Formula	Symmetry	Case	Theory	Remark	Result
Al5GaSi6P6	Cm	-	PBEsol	-	m_h* (harmonic average over directions) 0.307 m0; Voigt–Reuss–Hill shear modulus 50.04 GPa; Young's modulus E in the Hill approximation 126.0 GPa; highest Gamma-point phonon wavenumber of the calculated cell 494.6 cm-1; mixing energy relative to AlSiP and GaSiP in the R3m structure -2.128 meV atom⁻¹; ν (Hill average) 0.259
P2S5	C2/c	Ge(P), 1 in 8	r²SCAN+D3(BJ)-ATM	-	calculated maximum bandgap in the neighbourhood of the Fermi energy 0.786 eV; calculated highest occupied to lowest unoccupied eigenvalue gap 0.502 eV
ZrOsFeSn	P-43m	-	HSE06	-	volume per atom 15.9 Å³/atom
YAlSi2	P-3m1	(10-11) surface plane, 6.7 Å film	MACE-MPA-0 (machine-learned potential)	-	surface energy γ 1.33 J m-2
SrSc4Ni5	P4/mmm	-	PBEsol	-	bulk modulus 94 GPa
HgZn3S4	Pm	As substituting for S (site 3 of 4), 1 in 16	HSE06	doubtful: it includes the strain energy of another functional's geometry	substitution energy 2.95 eV
Ti3ZnAl	Cmcm	(0 0 1) surface plane, 7.8 Å film	LDA	doubtful: it includes the strain energy of another functional's geometry	surface energy γ 2.05 J m-2
TaCu2Zn3	P4/mmm	-	PET-MAD-S 1.6 (machine-learned potential)	-	elastic stiffness constant C44 108.5 GPa; ν (Hill average) 0.336; v_L (polycrystal) 4.387 km s⁻¹; S-wave velocity of the polycrystalline material 2.182 km s⁻¹; Debye temperature from elastic constants 306.0 K